formula, system, functional, shortest bond from adsorbate H to surface Ru [Å]
atomic H adsorbed on Ru(10-15) precovered with 1.8 dmpd per nm², "1.69 nm² cell, dmpd: 2,4-dimethylpentadienyl", rev-vdW-DF2, 1.86